DFT results

crystal  case  method  remark  solute segregation energy at the as-cleaved fracture surface, no redistribution to more stable sites, relative to a substitutional site in bulk Ru (negative means attraction to the surface) [eV]
Zn at the Σ13 (31-40)[0001] symmetric tilt grain boundary in hcp Ru  one solute atom per 0.83 nm²  DFT (r2SCAN)  not checked against measurements; the host has moments that may be an artifact  -1.72